Within r2SCAN+D4, a neutral vacant In site (site 2 of 5) in In₅AlAs₄Sb₂ in P3m1, No. 156 (supercell of 36 atoms) (remark: doubtful: the moment doesn't fit the electron count, so bands are partly filled on this k-mesh) is found to have a net magnetic moment of the simulation cell (spin only) of 1.889 Bohr magnetons and a maximum site-projected spin moment of 0.272 Bohr magnetons. A substitutional Co impurity at the Ru site in TiRu₂Ni₂Al₃ in Amm2, No. 38 (with 12.5% cobalt) was studied in PBEsol, where its average DOS within approximately ±0.4 eV of the Fermi level equals 0.475 states/eV per atom. Within LDA, Mg₂AsN₃ in Cmc2₁, No. 36 is found to have a computed max. energy gap near E_F of 2.761 eV and a computed energy separation between the highest filled and lowest empty states of 2.761 eV. Within LDA, a neutral vacant In site (site 1 of 2) in InGaAlSb₃ in Pm, No. 6 (supercell of 48 atoms) is found to have a computed energy separation between the highest filled and lowest empty states of 0.000 eV. Y4CSb2 in Fmmm was studied in PBEsol, where its mean atomic volume equals 25 Å³/atom. PtAg₃ in Pm3̄m, No. 221 was studied in TM, where its average DOS within approximately ±0.4 eV of the Fermi level equals 0.330 states/eV per atom. N substituting for O (site 2 of 3) in KLaTi2O6 in Imm2 (1 in 24) was studied in PBEsol, where its net magnetic moment of the simulation cell (spin only) equals 1 Bohr magnetons and its maximum site-projected spin moment equals 0.587 Bohr magnetons. Within r2SCAN, the (110) surface of CaMgAgGa in F-43m (7.3 Å film) is found to have an average nearest-neighbour interatomic distance of 2.916 Å, a height difference between the highest and lowest nuclei in the film of 5.498 Å and a minimum interatomic distance of 2.854 Å.